We ran HSE06 on AgSnSbSe3 (Pmn21) and found that its theoretical least direct gap is 1.44 eV. We ran r²SCAN+rVV10 with independent particles and HSE06's gap on SrInCl3 (Cmc21) and found that its electronic permittivity by independent particles is 3.55, its Abbe number is 20.9, its spread of the onset of absorption between polarisations is 0.54 eV, its limiting solar efficiency of a film 500 nm thick is 0.0 % and its absorption coefficient at 589 nm is 0.00 per μm. We ran r²SCAN+rVV10 on 1H-AlCaSi and found that its highest plasma frequency of any direction is 4.72 eV and its difference between the highest and the lowest plasma frequency is 1.18 eV. We ran r2SCAN on CsCl-type OsZr and found that its resistivity at 300 K is 4.1 μΩ cm.